Computed values

With HSE06@PBE, we obtain for LiNbO3 (C2/m, No. 12) (+0.8% uniaxial strain along [010]) a theoretical E_g (direct) of 5.723 eV. In the lab, unstrained LiNbO3 (R3c) shows a smallest direct gap of 4.0 eV (single crystal, 298 K, direct transition).
Calculations on Mg7Ta (Fm-3m, No. 225) with EAM (force field) yield a Hill-averaged shear modulus G_H of 21.98 GPa, a polycrystalline Young's modulus (Hill) of 57.49 GPa, an elastic constant C11 of 64.58 GPa, an elastic constant C12 of 42.59 GPa and an elastic constant C44 of 34.84 GPa.
Calculations on SrCu2TiSe4 (Ama2, No. 40) with r2SCAN+rVV10 yield a theoretical VBM–CBM gap of 0.93 eV.
Calculations on HgGaAlO4 (R3m, No. 160) with LDA yield a theoretical E_g (direct) of 0.470 eV.
Calculations on Rb2PbCuBr6 (Fm-3m, No. 225) (on the lattice of Cs2PbCuBr6) with r2SCAN (remark: doubtful) yield an average DOS within approximately ±0.2 eV of the Fermi level of 0.224 states/eV per atom.
Calculations on ordered Ge2.5Si0.5N4 (I-4, No. 82) with PET-MAD-S 1.6 (machine-learned potential) yield an enthalpy of formation of -0.31 eV per atom.
With PBEsol, we obtain for ordered GaP0.5As0.5 (P3m1, No. 156) (remark: without LO-TO splitting) a highest-frequency Γ mode without LO–TO splitting of 350 cm^-1.
With PBE, we obtain for BaSnNb2O6 (P4/mmm, No. 123) (-2% biaxial strain in the (001) plane) an average DOS within approximately ±0.2 eV of the Fermi level of 0.309 states/eV per atom.
With r2SCAN+D3(BJ), we obtain for Ta3SbO10 (Pmm2, No. 25) a harmonic mean of the directional hole effective masses of 1.882 m_e.
Calculations on a 2D form of ordered InTe0.5Se0.25S0.25 with PBE0@PBE (remark: doubtful) yield a CBM depth below vacuum of 3.58 eV.
Calculations on ZnAl (R-3m) (+2% biaxial strain in the (0001) plane) with PBE+D3 yield an average DOS within approximately ±0.2 eV of the Fermi level of 0.301 states/eV per atom, an average electron speed at the Fermi level of 14.47 10⁵ m/s and a mean in-plane stress σ_∥ (positive = tensile) of 2.153 GPa.
Calculations on ZrSnO4 (C2, No. 5) (on the lattice of GeSnO4) with PBEsol (remark: doubtful) yield a harmonic mean of the directional hole effective masses of 6.137 m_e.
Calculations on a 2D form of ordered Ge0.5Sn0.5SSe (-1.2% biaxial strain in its plane) with PBEsol yield a lowest ω_opt(Γ) (< 0 if imaginary) of 76.23 cm^-1.
With vdW-DF-cx, we obtain for SrTiNi2Sb2 (R3m, No. 160) a volume per atom of 21.0 Å3/atom.
With MACE-MPA-0 (machine-learned potential), we obtain for Mg3Zn5Se8 (Pm) an enthalpy of formation of -0.91 eV per atom.
Calculations on Co6PtNi (P-6m2, No. 187) (+1% uniaxial strain along [11-20]) with PET-OMat-S (machine-learned potential) yield a volume per atom of 11.6 Å3/atom.
With rev-vdW-DF2, we obtain for AlBNAs (Cm, No. 8) a volume per atom of 13.9 Å3/atom.
Calculations on Hf2Zr2TiO10 (R-3m) with MACE-MPA-0 (machine-learned potential) yield an enthalpy of formation of -3.42 eV per atom.
Calculations on Sc2In2YN5 (Imm2, No. 44) with LDA (remark: doubtful) yield a harmonic mean of the directional hole effective masses of 0.356 m_e.
With PET-OMat-S (machine-learned potential), we obtain for ordered Sn0.5Ge0.25Si0.25 (P3m1, No. 156) (at 4.5 GPa) (remark: without LO-TO splitting) a highest-frequency Γ mode without LO–TO splitting of 350 cm^-1.
With PBEsol, we obtain for ordered Ga0.25In0.75Sb (Amm2, No. 38) (+1.2% uniaxial strain along [010]) a lattice parameter along the a axis of 4.539 Å, a b-axis length of 9.199 Å, a c lattice constant of 12.76 Å, a density ρ of 5.618 g/cm3, a mean nearest-neighbour (NN) spacing of 2.747 Å and a smallest first-neighbour distance of antimony of 2.693 Å.
With PBE+U, we obtain for ordered Cd0.5Zn0.5S (P3m1, No. 156) (+1% biaxial strain in the (0001) plane) a m_e* of 0.16 m_e.
With PBEsol, we obtain for KLaRu2O6 (I-42m, No. 121) a theoretical VBM–CBM gap of 0.00 eV.
Calculations on Ga4AsSb3 (R3m) (+4.5% biaxial strain in the (0001) plane) with PBE+D3(BJ) yield a mean in-plane stress σ_∥ (positive = tensile) of 4.442 GPa.